DFT results

We ran r²SCAN on Sn₃AuBa [I4mm, no. 107] and found that its shear modulus is 22 GPa and its Young's modulus is 59 GPa.
We ran r²SCAN on Na₂PbB₂O₆ [R3̄, no. 148] and found that its shear modulus is 42 GPa and its Young's modulus is 107 GPa.